When a single Sn adatom on monolayer 1T-ZrS2 is calculated with rev-vdW-DF2 (remark: the same calculation in r2SCAN+rVV10 missed its lab check on barriers), the hopping diffusion barrier in the easiest direction is 0.420 eV.
When a single Mo adatom on Au(111) under 1.5% of biaxial tension is calculated with r²SCAN+rVV10 (remark: not checked against measurements), the hopping diffusion barrier in the easiest direction is 0.061 eV and the barrier for exchange with a surface atom is 0.568 eV.